Simulation summary

SiO2 (space group #139), at 3 GPa
functional: PBEsol
cell parameter a: 8.894 Å
cell parameter along the c axis: 5.236 Å
crystallographic density Dx: 1.927 g/cc
average nearest-neighbor distance: 1.600 Å
shortest center-to-vertex distance in the O coordination polyhedron: 1.597 Å
longest center-to-vertex distance in the O coordination polyhedron: 1.605 Å
experiment: SiO2 (hexagonal) at ambient pressure: density 2650 kg/m³ (298 K)

Ge3Si3N8 (space group C2), +2.25% biaxial strain in the (010) plane
functional: PBE
energy difference ΔE with respect to the unstrained lattice: 9.836 meV per atom
average in-plane stress (tensile positive): 6.897 GPa

B2 AlCo (space group #221)
functional: r2SCAN
volume per atom: 11.2 Å3/atom

calcite-type CdCO3, +1.5% biaxial strain in the (10-10) plane, other dimensions held
functional: PBE
energy difference ΔE with respect to the unstrained lattice: 2.640 meV per atom
average in-plane stress (tensile positive): 2.669 GPa

GaInNAs (space group #156)
functional: WC
N(EF): 0.344 states/eV per atom
Fermi-surface average of vF: 4.450 10⁵ m/s

Al4Co3 (space group #12)
functional: PBEsol
volume per atom: 13.8 Å3/atom

CoO2, sheet, +3.2% uniaxial strain in its plane, at right angles to a shortest lattice vector
functional: PBEsol
D(E) averaged from about 0.2 eV below to about 0.2 eV above EF: 0.715 states/eV per atom
spin polarization ratio near the Fermi energy: -75.77 %
largest on-site spin moment: 0.762 Bohr magnetons
energy difference ΔE with respect to the unstrained lattice: 8.301 meV per atom
σ2D (uniaxial, tensile positive): 3.852 N/m

NbInN2Br2, freestanding sheet
functional: PBE
remark: doubtful: it includes the strain energy of another functional's geometry
heat of formation: -0.59 eV/atom

SnPd2Li (space group #225)
functional: WC
D(E) averaged from about 0.2 eV below to about 0.2 eV above EF: 0.396 states/eV per atom
Fermi-surface average of vF: 8.659 10⁵ m/s

MgSnO2, freestanding sheet, +1.5% uniaxial strain along a shortest lattice vector
functional: r2SCAN
remark: doubtful
ionisation energy: 3.69 eV

NiPtSi2 (space group #4), +3% biaxial strain in the (001) plane
functional: TPSS
volume per atom: 13.7 Å3/atom

Ni3Cu2SbO8 (space group #166)
functional: CHGNet 0.3.0 (machine-learned potential)
single-crystal elastic constant C44: 20.16 GPa
Poisson's ratio (Voigt–Reuss–Hill average): 0.418
isotropic aggregate VP: 4.622 km s⁻¹
transverse sound velocity vt of the polycrystalline aggregate: 1.737 km s⁻¹
elastic-constant Debye temperature TD: 264.9 K

In5IrLa (space group #123), +0.8% biaxial strain in the (001) plane
functional: PBEsol
ε⊥ (normal to the (001) plane): -0.669 %

cubic Na3SbSe4, +1.2% biaxial strain in the (001) plane
functional: PBEsol
energy difference ΔE with respect to the unstrained lattice: 0.866 meV per atom
average in-plane stress (tensile positive): 0.433 GPa

Cd5PbS2Se4 (space group #8), +1.5% uniaxial strain along [010]
functional: LDA
CBM effective mass: 0.18 mₑ

W2HfCN2 (space group #156), at 12 GPa
functional: revTPSS
calculated bandgap energy: 0.00 eV